Computed values

hexagonal NaTlO [P6<sub>3</sub>mc, #186], under biaxial strain of +1% in the (0001) plane by GGA-PBEsol (remark: without LO-TO splitting) => highest zone-center phonon 412 cm-1
Sr2GeCrO6 [P-3m1] by GGA-PBEsol (remark: without LO-TO splitting) => highest zone-center phonon 666 cm-1
monoclinic Hf<sub>3</sub>Ge<sub>2</sub>SiN<sub>8</sub> [Pm, #6] by PET-OMat-S (machine-learned potential) (remark: without LO-TO splitting) => highest zone-center phonon 911 cm-1
cubic platinum monogermanide (PtGe) [F-43m, #216], constrained to the SnGe lattice by GGA-PBEsol (remark: without LO-TO splitting) => highest zone-center phonon 112 cm-1
trigonal LaNdO<sub>3</sub> [P3m1, #156] by SevenNet-l3i5 (machine-learned potential) (remark: without LO-TO splitting) => highest zone-center phonon 442 cm-1
rhombohedral PtNi<sub>2</sub>Cu<sub>4</sub> [R3m, #160] by EAM (force field) (remark: without LO-TO splitting) => highest zone-center phonon 290 cm-1
Ti2Sn3O10 [P-421m] by GGA-PBE (remark: without LO-TO splitting) => highest zone-center phonon 733 cm-1
trigonal HgZn<sub>2</sub>SeTe<sub>2</sub> [P3m1, #156] by PET-OMAD-S (machine-learned potential) (remark: without LO-TO splitting) => highest zone-center phonon 214 cm-1